Simulation summary

At the OFR2 level, neutral antisite Al on the Ta sublattice in AlCu2Ta in P4mm, #99 (simulation box of 32 atoms) shows a N(E) within ~0.4 eV of EF of 0.402 states/eV per atom.